DFT results

Within MACE-MPA-0 (machine-learned potential), hexagonal HfTiN2 [P-6m2] is found to have a B0 of 261 GPa.